Calculated properties

alpha-chromium sesquioxide by r²SCAN (remark: doubtful) -> hole mass (harmonic mean over directions) 2.866 m_e